Task: estimate the r2SCAN+rVV10 result for the reaction Ru(dmbd)(CO)3 → Ru(dmbd)(CO)2* + CO (Ru(dmbd)(CO)3 = tricarbonyl(2,3-dimethylbutadiene)ruthenium) at a full inhibitor layer of acetic acid (bound by AcOH + OH* → C2H3O2* + H2O; 0.7 per nm²) on methylated amorphous SiO2 (a model of SiOCH), with 2.8 Si-CH3 and 1.4 OH per nm² (1.45 nm² cell) (remark: not checked against measurements; an unconfirmed saddle; one patch of a glass that a learned potential made; the slab may have a lower form).
Answer: transition-state energy relative to the separated reactants 1.05 eV, activation barrier from the adsorbed state 1.65 eV and transition-state destabilization by the inhibitor (positive if raised), inhibited minus uninhibited surface at their respective best sites 0.12 eV